Within TASK, an O vacancy with added S near the interface of amorphous SiO2 on amorphous InGaZnO4 (model 2) (1.2 Å into the amorphous InGaZnO4 from interface 1) (remark: one site in one model; shallow levels aren't counted; includes a wider rearrangement of the stack; its depth differs with its charge) is found to have a stable charge state at the a-InGaZnO$_4$ VBM of 2 e and a most stable charge state when E$_F$ lies at the CBM of a-InGaZnO$_4$ of 0.00 e.